Computed values

rVV10 predicts that Bi₃SbS₄Br₄ (P1, No. 1) has a volume per atom of 28.5 Å³ per atom.
vdW-DF2 gives B₂NP (P4̄m2, No. 115) (-1.2% (110) biaxial strain) a volume per atom of 8.8 Å³ per atom.
r2SCAN gives silver(I) dicyanamide (AgC₂N₃) (Pnma, No. 62) (-1% (001) biaxial strain) (remark: without LO-TO splitting) a highest optical phonon frequency at Γ of 2354 cm-1.
HSE06+BSE predicts that Ca₂SrI₆ (P6̄2m, No. 189) has a RI at 589 nm (incl. excitons) of 2.446.
PET-OMat-S (machine-learned potential) predicts that Ta₅Rh (P4/mmm, No. 123) has a stiffness matrix element C44 of 67.42 GPa, a ν_VRH of 0.376, a longitudinal acoustic velocity (polycrystalline average) of 4.130 km/s, a transverse wave speed c_T in a polycrystalline solid of 1.840 km/s and a θ_D from the mean sound velocity of 237.9 K.
SevenNet-0 (machine-learned potential) predicts that CuGeF₆ (P1̄, No. 2) (remark: without LO-TO splitting) has a highest optical phonon frequency at Γ of 589 cm-1.
PET-OMat-S (machine-learned potential) gives TiTaNbAl5 (P4/mmm) a ΔE_f of -0.31 eV/atom.
r2SCAN gives NbCu₃ (P4/mmm, No. 123) an ab-plane ρ × λ of 6.921 10⁻¹⁶ Ω m² and a ρλ along the c-axis of 17.22 10⁻¹⁶ Ω m².
PBEsol predicts that MgSn (Pm3̄m, No. 221) has an electronic DOS in a window of about ±0.2 eV centered on the Fermi energy of 0.480 states/eV per atom, an isotropically averaged Drude plasma energy of 10.36 eV and an orientation-averaged ρλ product of 6.787 10⁻¹⁶ Ω m².
PET-OMAD-S (machine-learned potential) gives CdPbTe₂ (R3̄m, No. 166) a shear modulus (VRH average) of 21.13 GPa, a Young's modulus (Voigt–Reuss–Hill average) of 54.75 GPa, a stiffness matrix element C11 of 71.15 GPa, a stiffness matrix element C12 of 32.32 GPa, a stiffness matrix element C13 of 31.45 GPa and a stiffness matrix element C33 of 69.47 GPa.
r2SCAN gives ScRhNiZn (F4̄3m, No. 216) an electronic DOS in a window of about ±0.2 eV centered on the Fermi energy of 0.515 states/eV per atom and a mean Fermi speed of 3.447 10⁵ m/s.
PBEsol predicts that Ga₅N₃O₃ (Pmm2, No. 25) has a computed VBM–CBM gap of 1.59 eV.
r2SCAN predicts that CdHgZnTe₃ (P3m1, No. 156) has an effective mass of electrons of 0.05 m_e.
PET-OMat-S (machine-learned potential) predicts that KNa₂N₉ (C2/m, No. 12) has a volume per atom of 17.0 Å³ per atom.
PBEsol predicts that HfIrCuAl (Imm2, No. 44) has a volume per atom of 15.1 Å³ per atom.
HSE06 gives BiSbO₃ (Pna2₁, No. 33) ([100] axis strained by +3%, remaining dimensions unchanged) a computed VBM–CBM gap of 3.36 eV.
r2SCAN gives HfIrAuSn (I-4m2) an electronic DOS in a window of about ±0.2 eV centered on the Fermi energy of 0.331 states/eV per atom and a mean Fermi speed of 3.092 10⁵ m/s.
r2SCAN+SOC gives Ti₂Cu (P2₁/m, No. 11) an electronic DOS in a window of about ±0.2 eV centered on the Fermi energy of 1.070 states/eV per atom.
PET-MAD-S 1.6 (machine-learned potential) predicts that LuCuSn (P63mc) has a ΔE_f of -0.58 eV/atom.
r2SCAN+SOC predicts that Ti₃NbPd₈ (Immm, No. 71) has an electronic DOS in a window of about ±0.4 eV centered on the Fermi energy of 0.520 states/eV per atom.
r2SCAN+D3(BJ) predicts that Hf2TiTe6 (P-3m1) (-2% biaxial strain in the (0001) plane) has an electronic DOS in a window of about ±0.2 eV centered on the Fermi energy of 0.312 states/eV per atom, an energy relative to the unstrained structure of 7.883 meV per atom and a direction-averaged in-plane stress σ_ip (positive for tension) of -2.024 GPa.
WC predicts that Sc₂SbBi (P6₃/mmc, No. 194) (+0.5% (0001) biaxial strain) has an electronic DOS in a window of about ±0.2 eV centered on the Fermi energy of 0.234 states/eV per atom.
HSE06 predicts that ScZrRh₂ (Fm3̄m, No. 225) has a computed VBM–CBM gap of 0.00 eV.
RS-DDH predicts that K3NaZn2Se4 (Cm) has a computed lowest direct bandgap of 3.638 eV.